First-principles data

rev-vdW-DF2 run on bare Ta(110) substrate, ordered monolayer of the thiol C12H26S (R-SH → RS* + ½ H2, R = dodecyl), 5.21 molecules/nm², 2 per cell (remark: this kind of calculation missed its lab check) finished: film thickness from the topmost atom of the uncoated substrate to the topmost atom of the monolayer, ignoring hydrogen = 15.9 Å
r²SCAN+rVV10 run on AlMe3 adsorbed on Si(111), with one CH3 on each top Si atom, coverage 0.87 per nm², intact (remark: not checked against measurements; counts from the monomer, though the vapour can be largely dimers) finished: energy of adsorption, negative when adsorption is favorable = -0.46 eV
r²SCAN+rVV10 run on amorphous Si2N2O slab bearing NH2 (1.7 nm⁻²), OH (3.4 nm⁻²) and NH (3.4 nm⁻²), reaction aniline → NHPh* + H* (by N-H scission, opening one of the surface's Si-N bonds), 1.18 nm² supercell (remark: this method missed its lab check on barriers; its edge-sharing tetrahedra may be unusually reactive; one patch of a glass that a learned potential made; the slab has a lower form) finished: Ea from the adsorbed state = 1.71 eV, ETS relative to the separated reactants = 0.87 eV
r²SCAN+rVV10 run on clean C54-TiSi2(001) slab, F atom (bonded to C, and to Ti of the surface) of intact adsorbed hexafluoroacetylacetone (enol), 0.64 nm⁻² coverage (remark: the thin slab distorts; the surface is metastable, as it has a lower form) finished: r(F-C) = 1.41 Å, fluorine–titanium bond distance to the surface = 2.26 Å, height h above the top non-H atom of the adsorbate-free slab = 2.1 Å
HSE06 run on α-BeO, Cu_Be defect (remark: less sure for a partly filled d or f shell; the host's gap may be too narrow; this method missed its lab check) finished: (0/+) CTL above the VBM = 1.06 eV, (0/+) CTL below the CBM = 8.51 eV, (-/0) CTL above the VBM = 4.17 eV, (-/0) CTL below the CBM = 5.40 eV
PBE0-D3(BJ)//ωB97X-D3(BJ) run on the gas-phase ion-pair formation e⁻ + Fe(CO)4(OH2) → Fe(CO)3(OH2)⁻ (as loosely held pieces) + CO⁺ + e⁻ (remark: not checked against measurements; the double hybrid and the other functionals disagree; a ground state's spin is unsure) finished: 0 K thermochemical threshold energy = 13.81 eV
PBEsol run on Rh3Ti in Pm-3m, cubic, r2SCAN-relaxed structure finished: resistivity–mean free path product, constant-λ approximation = 6.95 ×10⁻¹⁶ Ω m²
r²SCAN+rVV10 run on amorphous Al2O3, reaction Al-O + NH3 → Al-NH2 + H-O of one molecule with one Al-O bond, at one 1.83 Å bond picked for a low transition state, with the attacked Al bonded to 5 O, and the leaving O to 3 Al at angles of 118° and 148° to the bond (remark: a learned potential made the glass) finished: computed E_LUMO − E_HOMO at Γ for the starting cell without the molecule = 4.31 eV, computed HOMO–LUMO gap of the reactant-complex cell at Γ = 4.45 eV, computed transition-state band gap at Γ = 3.35 eV, computed band gap Eg of the simulation cell (Γ point, product) = 4.37 eV
transition-state theory on r²SCAN+rVV10 run on bare Ru(0001), reaction [C2H5O]* + Ru(dmbd)(CO)3 → [C2H5O]Ru(dmbd)(CO)2* + CO (Ru(dmbd)(CO)3 = tricarbonyl(2,3-dimethylbutadiene)ruthenium) at a full inhibitor layer of ethanol (bound by EtOH → C2H5O* + ½ H2; 5.7 per nm²), less one molecule per cell,, 1.57 nm² cell, gas at 10 Pa (remark: not checked against measurements; from a constrained structure, not a true saddle; the top may be a constrained point on the way into the layer; with estimated vibrations) finished: log₁₀ of the net reaction rate per surface site (s⁻¹) at 150 °C, side reactions ignored = -10.8, log₁₀ of the net reaction rate per surface site (s⁻¹) at 250 °C, side reactions ignored = -9.2, log₁₀ of the net reaction rate per surface site (s⁻¹) at 350 °C, side reactions ignored = -8.1
HSE06 run on wurtzite GaN, Rh_i defect, N↑ − N↓ equivalent to 1 μB at q = 0 and 0 μB at q = -1, higher-lying local minimum at q = 0 finished: ΔQ in the one-dimensional configuration coordinate diagram (0/-1) = 1.35 amu^½ Å, maximum atomic displacement between charge states 0 and -1 = 0.14 Å
rev-vdW-DF2 run on loss of one H atom from adsorbed CH3N(CH3)CH2CHN(C)CH3 to the Al/Co-terminated CoAl(110) surface, leaving CH3N(CH2)CH2CHN(C)CH3* and H* (remark: not checked against measurements) finished: ΔEr (each adsorbed species calculated separately) = -0.36 eV
r²SCAN+rVV10//rev-vdW-DF2 run on the reaction cyclo[CH2CHCHCHCHCHCHCH]* → cyclo[CCHCH2CHCHCHCHCH]* + H* on Al-terminated θ-CuAl2(001) (remark: not checked against measurements) finished: ΔEr (each adsorbed species calculated separately) = 0.58 eV
r²SCAN+rVV10 run on amorphous SiOCN with 11 at.% H (Si40O40N18C10H14 model), reaction Si-C + H2O → Si-OH + H-C of one molecule with one Si-C bond, at one 1.98 Å bond picked for a low transition state and for a low product, with the attacked Si bonded to 2 O, 1 N and 1 C, and the leaving C to 2 H and 2 Si at angles of 97°, 109° and 140° to the bond (remark: this method missed its lab check on reaction energies; the glass is a bond-switching model) finished: Gibbs free energy of reaction at 25 °C with each gas at 1 bar = -2.52 eV, Gibbs free energy of reaction at 400 °C with each gas at 1 bar = -1.92 eV, Gibbs free energy of reaction at 900 °C with each gas at 1 bar = -1.15 eV
PBEsol run on perovskite phase of CaZrO3, epitaxial (001) film at -1% misfit strain, P21/m symmetry, apc ≤ bpc, single-domain state at 0 K, strain held fixed (remark: not checked against measurements) finished: isotropic average of the static dielectric tensor = 37.8, through-thickness static relative permittivity = 35.9, static εr (E ∥ a) = 27.7, static relative permittivity along the b axis = 49.8, static permittivity εc = 35.9
HSE06 ΔSCF on r²SCAN+rVV10 geometries run on β-Si3N4(0001) with 6.0 NH2 and 6.0 NH per nm², surface N atom (bonded to H and Si, and to Si of the adsorbate; donating an H bond to N; level with the adsorbate-free surface's top heavy atom) beside the adsorbed product of the step N-H* + SiMe2(NMe2)2 → N-SiMe2(NMe2)* + HNMe2, coverage 0.67 per nm² (remark: its lab check passed, but had no case like this; the product may have lower forms) finished: N 1s core ionization energy (relative to the vacuum level of the surface with no adsorbate, calibrated using one experimental peak) = 401.16 eV, N 1s binding energy shift relative to the substrate peak = 0.72 eV
HSE06 run on O vacancy in the vicinity of the a-InGaZnO4/a-Al2O3 interface, 2.5 Å into the amorphous InGaZnO4 from interface 2, total charge +1, reaction: H in the O vacancy → the vacancy + H on a nearby anion (remark: one path at one site in one model; a doubtful saddle; an end point may not be fully relaxed; may include a change elsewhere in the stack; no saddle lies above both ends; more than one step, with one saddle converged; the products have a lower arrangement; not checked against measurements) finished: energy of the transition state relative to the final state = 0.00 eV
transition-state theory with Eckart tunneling on PBE0-D3(BJ)//ωB97X-D3(BJ) run on gas-phase protolysis Si(CH3)3(N(CH3)2) + HI → SiI(CH3)2(N(CH3)2) + CH4 (remark: the same calculation in ωB97M-V missed its lab check on rates) finished: log₁₀[k∞(100 °C)/(cm³ molec⁻¹ s⁻¹)] = -27.0, log₁₀[k∞(200 °C)/(cm³ molec⁻¹ s⁻¹)] = -24.3, log₁₀[k∞(300 °C)/(cm³ molec⁻¹ s⁻¹)] = -22.5, log₁₀[k∞(400 °C)/(cm³ molec⁻¹ s⁻¹)] = -21.2
ωB97M-V//ωB97X-D3(BJ) run on the gas-phase dissociation SiMe(NH2)2⁺ → Si(NH2)2⁺ + CH3 (remark: not checked against measurements) finished: dissociation energy (T = 0 K) = 4.52 eV
HSE06-D3(BJ)//r²SCAN+rVV10 run on five-coordinate site of α-AlF3(01-12), ligand transfer F* + Al(CH3)3 → CH3* + AlF(CH3)2, which hands CH3 to a top Al atom (originally bonded to 5 F), 1.92 nm² surface cell (remark: not checked against measurements) finished: pre-reaction adsorption energy, negative for a bound state = -1.83 eV, ΔEr from isolated reactants to desorbed products = 0.72 eV
DD-PBE0 on r²SCAN+rVV10 geometries run on coherent rutile TiO2/HfO2 multilayer with periodic (001) stacking, alternating 2 and 1 cation layers, stress-free, space group P21/c (remark: not checked against measurements; the rutile cell can't hold a distortion that may lower it; functionals give different space groups) finished: computed Eg = 3.60 eV
ωB97X-D3(BJ) run on gaseous SnH3(OSiMe3)⁻, doublet, anion of: trihydrido(trimethylsiloxo)tin finished: net atomic charge of tin in the Hirshfeld scheme = 0.08 e, algebraically smallest Hirshfeld (stockholder) charge on one hydrogen atom bound solely to the central tin = -0.19 e, maximum Hirshfeld charge q of an individual terminal H on the central Sn atom = -0.14 e, Hirshfeld charge on the trimethylsiloxo ligand = -0.59 e, integrated spin density on the Sn atom (Hirshfeld partitioning) = 0.61, lowest Hirshfeld spin on a single terminal H at the Sn centre = 0.01
rev-vdW-DF2 run on elementary step CH3CH2CH2* + * → CH3CH2CH* + H* on Mo(321) (remark: this method missed its lab check) finished: reaction barrier measured from the adsorbed reactant = 0.66 eV
PBEsol + defect scattering theory run on CaSi in Cmcm, orthorhombic, substitutional O (O_Si) in the off-centre configuration (remark: not checked against measurements; a host atom left its site as it relaxed) finished: Tr(Δρ0)/(3c) (c → 0) = 56.2 μΩ cm per at.%
DD-PBE0 run on N_O defect in a-In-Ga-O (In/Ga = 1/2), O site, d(Ga–O) = 1.87, 1.88, 2.04 Å in the defect-free cell (remark: a learned potential made the glass; not checked against measurements, and a related check on crystals missed; one site in one model) finished: (-/+) CTL below the CBM = 1.27 eV, (-/+) CTL above the VBM = 2.73 eV